Simulation summary

Within r²SCAN+rVV10, a Cl atom (in ClHHfO; bonded to Hf) of the adsorbed product of the step (O)2HfCl2* + H2O → (O)2HfCl(OH)* + HCl (earlier: HfCl4 binds at O-H and loses Cl as HCl, then the grafted group loses Cl as HCl to another O-H) on hydroxylated m-HfO2(-111) with terminal and bridging OH coverages of 2.3 and 2.3 nm⁻² (0.76 nm⁻² coverage) (remark: the product may have lower forms) is found to have a bond length Cl-Hf of 2.36 Å and a height above the adsorbate-free surface's top heavy atom of 2.8 Å.
Within r²SCAN+rVV10, a Cl atom (bonded to Hf, and to 2 Ru of the surface; one of 2 alike) of intact adsorbed HfCp2Cl2 on adsorbate-free Ru (0001) facet (0.99 nm⁻² coverage) (remark: at best metastable, as a reacted form is lower) is found to have a bond length Cl-Hf of 2.66 Å, a shortest bond length Cl-Ru (to the surface) of 2.51 Å, a longest bond length Cl-Ru (to the surface) of 2.52 Å and a height above the adsorbate-free surface's top heavy atom of 2.1 Å.
A Cl atom (in Cl3Hf; bonded to Hf, and to W of the surface; one of 2 alike) of the adsorbed product of the step HfCl4 → HfCl3* + Cl* on adsorbate-free W (110) facet (0.88 nm⁻² coverage) was studied in r²SCAN+rVV10 (remark: the product may have lower forms), where its bond length Cl-Hf equals 2.43 Å, its bond length Cl-W (to the surface) equals 2.59 Å and its height above the adsorbate-free surface's top heavy atom equals 2.7 Å.
A Cl atom (in Cl3Hf; bonded to Hf) of the adsorbed product of the step HfCl4 → HfCl3* + Cl* on clean (-111) face of ZrO2 in the monoclinic phase (0.75 nm⁻² coverage) was studied in r²SCAN+rVV10 (remark: the product may have lower forms), where its bond length Cl-Hf equals 2.32 Å and its height above the adsorbate-free surface's top heavy atom equals 3.1 Å.
A Cl atom (in Cl3H2HfO3Zr; bonded to Hf; accepting an H bond from O; one of 3 alike) of the adsorbed product of the step Zr-O-H* + HfCl4 → Zr-O-HfCl3* + HCl (earlier: ZrCl4 binds at O-H and loses Cl as HCl, then H2O replaces the grafted group's Cl with OH, releasing HCl (three times)) on α-cristobalite SiO2(101) with 4.9 single silanols per nm² (coverage 0.61 per nm²) was studied in r²SCAN+rVV10 (remark: the product may have lower forms), where its bond length Cl-Hf equals 2.41 Å, its hydrogen-bond length from H to its acceptor (accepted from O) equals 2.41 Å and its height above the adsorbate-free surface's top heavy atom equals 2.1 Å.